Calculated properties

ordered Sn0.5GeSi1.5C (space group Cm, #8) was studied in TM (remark: doubtful: it includes the strain energy of another functional's geometry), where its ΔH_mix relative to Ge3Si3C2 (Pmm2) and Sn3Si3C2 (Pmm2) equals 45.93 meV per atom.